When an interfacial N dangling bond backed by three Ga, with F added, in SiO2 on the polar faces of GaN (distance from interface 2 1.1 Å, within GaN, (000-1) N-face in contact with SiO2) is calculated with HSE06 hybrid DFT (remark: one site in one model; this method missed its lab check), the isotropic O-17 hyperfine coupling constant of the atom with the largest spin density, charge state +1 is -45.9 MHz.
When the band of the Si-O stretch of OH bonded to Si (mixed with the bend of OH bonded to Si; motion of the slab's own bonds; 8 modes per cell) at the reacting site before the step In-O-H* + HfCl4 → In-O-HfCl3* + HCl (earlier: InMe3 binds at O-H and loses Me as CH4, then H2O replaces the grafted group's Me with OH, releasing CH4 (twice)) on SiO2(101) (α-cristobalite, 4.9 single silanols/nm²) (supercell cross-section 1.6 nm²) is calculated with DFT (PBEsol) (remark: not checked against measurements; rough, from few k-points), the IR band intensity per simulation cell (sum over both field directions parallel to the surface) is 1000 km/mol.
We ran RPBE//r2SCAN+rVV10 on the reaction InCH3(g) + H* → InH(CH3)* (insertion in a surface bond) at a surface In atom on hydrogen-covered InN(0001) (H-covered to 0.75 monolayer, 1.30 nm² periodic surface cell) (remark: not checked against measurements) and found that its ΔE_ads before reaction (negative if bound) is -1.43 eV.
We ran r2SCAN+rVV10//rev-vdW-DF2 on the reaction (CH3)3CNH2* → CH3C(CH2)(CH3)NH2* + H* on Ru(0001) precovered with 5.9 CH3 per nm² (1.02 nm² cell) (remark: the same calculation in rev-vdW-DF2 missed its lab check on clean surfaces' barriers) and found that its barrier height from the adsorbed reactant to the transition state is 0.72 eV and its TS energy shift, covered minus clean surface, gas-referenced is 0.97 eV.
When an O atom (bonded to 3 Ga; 3.34 Å from the defect) at an O vacancy (charge +2; the missing O was bonded to 2 Ga; nearest metals Ga at 2.5 Å, Ga at 2.9 Å, Ga at 3.2 Å, Ga at 3.4 Å and Ga at 3.6 Å) in amorphous Ga2O3 (a-Ga2O3) is calculated with HSE06 on r2SCAN geometries (remark: such values missed their lab check; a learned potential made the glass; includes a lasting rearrangement of the glass), the NQCC C_Q for ¹⁷O is 5.90 MHz.
We ran r2SCAN meta-GGA on a Zn atom (with a share of the trapped electrons; neighbours O at 2.01, 2.04 and 2.14 Å; nearest metal In at 2.67 Å; 4.14 Å from the defect) at an O vacancy holding one H (charge -1; as H on metal; the missing O was bonded to 3 In; nearest metals In at 2.1 Å, In at 2.6 Å, In at 2.6 Å, Ga at 2.6 Å and Ga at 3.1 Å) in a-InGaZnO (In:Ga:Zn = 2:1:3) (remark: such values missed their lab check; a learned potential made the glass; the structure isn't a minimum in HSE06; it may ionize in a larger cell; metals trap two of the electrons, and in HSE06 such forms are almost never as stable as charge +1; the sign means little, as η is near 1) and found that its electric quadrupole interaction constant C_Q(⁶⁷Zn) is 12.2 MHz and its quadrupole asymmetry parameter η is 0.88.
We ran r2SCAN ΔSCF on an In atom (neighbours O at 2.10, 2.12, 2.18, 2.21, 2.24 and 2.27 Å; nearest metal Zn at 3.14 Å; 3.05 Å from the defect) at interstitial H (charge +1; as a hydroxyl; nearest metals In at 2.6 Å, In at 2.7 Å, In at 2.8 Å, Zn at 3.0 Å and In at 3.1 Å) in amorphous In-Zn oxide (In:Zn = 1:1) (remark: not checked against measurements; a learned potential made the glass; without the cell's charged background, about 0.2 eV higher per unit of positive charge) and found that its ΔEB(In 3d) with respect to the pristine-film In average is 0.14 eV.
We ran r2SCAN+rVV10 on a single Sb adatom on bare rutile TiO2(110) (unreacted adsorbed state) (remark: this method missed its lab check; depends on the slab's thickness) and found that its energy gain on adsorption of an isolated atom, E(slab) + E(free atom) − E(adatom/slab) is 1.30 eV.
We ran r2SCAN on HSE06 geometries on a vanadium interstitial in alpha-Ge (at the measured lattice, charge +1, spin 2, about Td symmetry, nucleus: Ge with 4 Ge at 2.45 Å, 6.33 Å from the atom with the most spin, mean of 24 alike) (remark: a mean over unlike nuclei or directions; the isotropic part lacks core polarization) and found that its isotropic ⁷³Ge hyperfine constant is -0.62 MHz and its b(⁷³Ge) (hyperfine tensor with A∥ = a + 2b) is -0.04 MHz.
When the Ni_Hf defect in HfSiO4 (I4_1/amd) (spin-polarized, total moment 2 μB at charge state -2 and 1 μB at charge state -3) is calculated with HSE06 hybrid DFT, the (-2/-3) charge transition level above the VBM is 6.60 eV and the (-2/-3) charge transition level below the CBM is 0.64 eV.
We ran HSE06 ΔSCF on r2SCAN geometries on an O atom (neighbours Ga at 1.88 Å (which has 5 O), Zn at 1.95 Å (4 O), Zn at 2.00 Å (4 O), In at 2.42 Å (6 O)) in a-InGaZnO (In:Ga:Zn = 1:4:1) (quenched structure 3, no defects) (remark: not checked against measurements; a learned potential made the glass) and found that its ΔEB(O 1s) with respect to the pristine-film O average is -0.53 eV.
When gaseous Ni(CH2CHCH2)(CH3CH2O) is calculated with PBE0-D3(BJ)//ωB97X-D3(BJ), the singlet–triplet gap (ET − ES) is 29.2 kJ/mol.
We ran r2SCAN ΔSCF on r2SCAN+rVV10 geometries on a surface As atom (bonded to 3 Ga, and to Hf of the adsorbate; 0.1 Å below the adsorbate-free surface's top heavy atom) beside intact adsorbed Hf(NMe2)4 on bare (110) face of GaAs (0.74 nm⁻² coverage) (remark: its lab check passed, but had no case like this) and found that its ΔBE(As 3d5/2) vs. the substrate peak is -0.36 eV, its initial-state component of the As 3d5/2 binding energy shift with respect to the substrate line is -0.53 eV and its final-state contribution to the As 3d5/2 core-level shift relative to the substrate peak is 0.17 eV.
We ran rev-vdW-DF2 on the band of the C-O stretch of CO bonded to Ru (the lower in wavenumber of 2 such; one mode per cell) at the reacting site after the step Ru(chd)(CO)3 → Ru(chd)(CO)2* + CO (chd = 1,3-cyclohexadiene) on β-Si3N4(0001) (NH2: 6.0 nm⁻², NH: 6.0 nm⁻²) (supercell cross-section 1.5 nm²) (remark: not checked against measurements; the product may have lower forms) and found that its infrared intensity I⊥ (per cell, field perpendicular to the surface plane) is 0.4 km/mol.
We ran HSE06 on r2SCAN geometries on an In atom (bonded to 6 O; 2.95 Å from the defect) at interstitial H (charge +1; as a hydroxyl; nearest metals Zn at 2.4 Å, Zn at 2.4 Å, Zn at 2.6 Å, In at 2.6 Å and In at 2.9 Å) in a-In-Zn-O (cation ratio In:Zn = 1:3) (remark: such values missed their lab check, which had only other elements; a learned potential made the glass) and found that its nuclear quadrupole interaction constant C_Q(¹¹⁵In) is 305 MHz.
When SiH2I2(ads) → SiHI2(ads) + H(ads) on Si-terminated tetragonal MoSi2(112), (CH3)3CN-precovered at 2.4 nm⁻² (cell cross-section 1.65 nm^2) is calculated with harmonic transition-state theory on RPBE//rev-vdW-DF2 (remark: the barrier may be too low, as DFT didn't follow the whole path), the log10 of the site-normalized backward rate constant in s⁻¹ at unit coverages, 300 °C is 6.9 and the log10 of the reactive sticking probability at 300 °C, assuming no blocking by the layer is -13.4.
We ran HSE06-D3(BJ)//r2SCAN+rVV10 on the reaction Al(NMe3)* + 3 F* → Al vacancy + AlF3(NMe3)(g) at a top Al atom (originally bonded to 5 F) on α-AlF3(01-12) at its fivefold site (1.92 nm² cell) (remark: not checked against measurements) and found that its desorption energy of the volatile etch product is 4.94 eV.
We ran LAK on r2SCAN geometries on a Ga atom (bonded to 4 O; 3.28 Å from the defect) at interstitial H (charge +1; as a hydroxyl; nearest metals In at 2.5 Å, In at 2.6 Å, In at 2.8 Å, In at 2.9 Å and Ga at 3.1 Å) in a-InGaZnO (In:Ga:Zn = 2:3:1) (remark: such values missed their lab check; a learned potential made the glass) and found that its ⁷¹Ga QCC (C_Q) is -30.0 MHz.
When ClF3 on GaN(0001), top Ga atoms three-quarters OH-terminated and one-quarter H2O-terminated (adsorbed without dissociation, 0.95/nm²) is calculated with RPBE-D3//r2SCAN+rVV10 (remark: not checked against measurements; the slab has an unscreened polarization field; the surface is metastable, as it has a lower form; at best metastable, as a reacted form is lower in r2SCAN+rVV10), the E_slab+ads − E_slab − E_ads,free is -0.70 eV.
When a substrate-free layer, 0.52 nm thick, parallel to the (100) plane of Ni (Fm-3m) (3-layer slab at 300 K, current in the [001] direction) is calculated with r2SCAN on rescaled PBEsol geometries (remark: not checked against measurements), the ballistic conductance divided by width (Gb/W) is 11.2 G₀/nm, the ballistic electrical conductance divided by cross-section area is 1.66 ×10¹⁵ S/m², the bulk-normalized ballistic conductance per area is 0.990, the conductivity relative to bulk at the same constant relaxation time is 0.967 and the relative contribution of the majority spin channel to the total ballistic conductance is 33 %.
We ran optB86b-vdW on r2SCAN geometries on V on Ta's site in Ta5N6 (P63/mcm) (the lowest of the inequivalent sites) (remark: not checked against measurements) and found that its defect formation energy of dissolved V, chemical potentials fixed by bulk V and bulk Ta is -0.22 eV.
When a vacancy of Zr next to interstitial H in ZrSiO4 (I41/amd) (charge -3, C1 symmetry, local vibrational mode: the only one, mainly a stretch of O-H) is calculated with r2SCAN meta-GGA (remark: the neighbours' giving way would lower it by roughly 1%), the 1D anharmonic fundamental frequency along this mode is 3380 cm⁻¹, the anharmonic wavenumber of the first overtone is 6556 cm⁻¹, the ν_anh(0→1) with D replacing H is 2503 cm⁻¹, the anharmonic H/D frequency ratio is 1.350 and the percentage change in wavenumber from harmonic to anharmonic is -5.4 %.
When the S_C-C_i complex in 4H-SiC (at a hexagonal (h) C lattice site, total spin moment 1 μB in the +1 charge state and 0 μB in the 0 charge state, a metastable rather than ground state in the +1 charge state) is calculated with r2SCAN + one-dimensional multiphonon theory with HSE06 coupling (remark: it has rearranged away from the named sites; such values missed their lab check badly, and real capture can be far faster), the σp (direct multiphonon, 300 K, q = 0) is 1.3e-15 cm².
We ran LAK on r2SCAN geometries on an O atom (bonded to 3 In and 1 Ga; 2.65 Å from the defect) at an O vacancy with one H 2.6 Å away (charge -1; as H on metal; the missing O was bonded to 3 In and 1 Zn; the metals nearest to the vacant site are Ga at 1.7 Å, In at 1.7 Å, In at 2.5 Å, In at 2.9 Å and Zn at 3.2 Å) in amorphous In-Ga-Zn oxide (In:Ga:Zn = 4:1:1) (remark: such values missed their lab check; a learned potential made the glass; metals trap two of the electrons, and in HSE06 such forms are almost never as stable as charge +1) and found that its NQCC C_Q for ¹⁷O is 2.42 MHz.